| Compound | Symmetry | System | Theory | Remark | Result |
|---|---|---|---|---|---|
| tetragonal AuGaSe2(1 0 1) | I-42m, no. 121 | 15.4 Å slab | hybrid DFT (HSE06) | - | electron affinity χ 4.20 eV |
| orthorhombic Nb2WReSe8 | Pmm2, no. 25 | neutral missing Se atom (site 3 of 4), 24-atom supercell, elemental reference states | r2SCAN+rVV10 | - | ΔE_f 3.17 eV |
| KBaBi | - | (11-20) film, about 12 Å thick | DFT (PBEsol) | - | a 7.415 angstrom; b 10.49 angstrom; average nearest-neighbor distance ⟨d_NN⟩ 3.523 angstrom; vertical height h between the lowest and highest atoms 9.428 angstrom |
| chalcopyrite magnesium germanium diphosphide | - | Ag on the Ge site, x_Ag = 12.5% | DFT (PBEsol) | doubtful: the cell isn't fully relaxed | total magnetization of the cell 0.000 Bohr magnetons; maximum local spin moment 0.000 Bohr magnetons |
| CdFe2O4 | I41/amd | - | MS-B86bl | - | maximum local spin moment 4.041 Bohr magnetons |
| monoclinic AsSe2 | C2/m, no. 12 | isolated sheet, thickness of 2 layers | r2SCAN+D3(BJ) | - | electron effective mass m* 0.25 m_0 |
| monoclinic Mg3Ir2Cu | C2/m, no. 12 | - | DFT (PBEsol) | - | density of states within about 0.4 eV of the Fermi energy 0.301 states/eV per atom |
| rhombohedral Mg3Zn4Se7 | R3m, no. 160 | neutral missing Zn atom (site 3 of 4), supercell of 42 atoms | optB88-vdW | - | calculated largest spacing between adjacent energy levels near the Fermi level 1.274 eV; calculated gap between the highest occupied and lowest unoccupied levels 0.000 eV |
| Mg2LaPd | Cmcm | (100) surface, 10.7 Å film | r2SCAN+SOC | doubtful: it includes the strain energy of another functional's geometry | surface energy per unit area 1.01 J/m^2 |
| monoclinic SrPb2I6 | C2/m, no. 12 | - | rVV10 | - | volume 43.5 Å³ per atom |
| tetragonal dizirconium silicide (Zr2Si) | I4/mcm, no. 140 | Zn on the Zr site, 1 of 16 replaced | optB88-vdW | - | density of states within about 0.4 eV of the Fermi energy 0.670 states/eV per atom |
| rhombohedral ScSnO2 | R-3m, no. 166 | neutral Sn interstitial, 28-atom supercell, elemental reference states | DFT (r2SCAN) | doubtful | ΔE_f 3.73 eV |
| La6AgIn5 | Cmmm | (010) surface, 8.2 Å film | vdW-DF | - | density of states within about 0.2 eV of the Fermi energy 1.292 states/eV per atom |
| tetragonal KInTe2(1 0 0) | I4/mcm, no. 140 | 17.1 Å slab | DFT (PBEsol) | - | surface energy per unit area 0.20 J/m^2 |
| rhombohedral InGa3AsSb3(11-20) | R3m, no. 160 | 8.6 Å slab | DFT (PBEsol) | - | electron affinity χ 3.95 eV |
| CuInGa3 | P21/m | - | DFT (PBEsol) | - | lowest zone-center optical phonon frequency (negative if imaginary) 38.52 1/cm |